DFT results

According to DFT-r2SCAN, Mo substituting for Al at the Σ5 (310)[001] symmetric tilt grain boundary in L12 Al3Sc (solute coverage of 0.95 nm⁻²) has a shortest Mo-Al distance of 2.56 Å, a shortest Mo-Sc distance of 3.09 Å and an expansion normal to the boundary, relative to the clean one of -0.01 Å.